homogeneous gas reaction NbF₅ + SiH₃ → NbF₄ + SiH₃F (abstraction route) / ωB97X-D3(BJ) / Hirshfeld charge on the Nb in the first product: 1.03 e / Si-F distance (new bond in the second product): 1.61 Å / Si-F Mayer bond order (new bond in the second product): 1.06 / Hirshfeld charge on the Si in the second product: 0.43 e